Computed values

fluorine substituting for oxygen in amorphous InGaZnO4, charge -1, as a fluoride ion, with two electrons trapped near it, with F bonded to Ga at 1.90 Å, In at 2.34 Å by r2SCAN (remark: a learned potential made the glass; the ion has left its site, so it's more like an interstitial near a neutral vacancy) => highest harmonic wavenumber of the defect's atoms, with the host held 399 cm-1, Bader charge of that F -0.79 e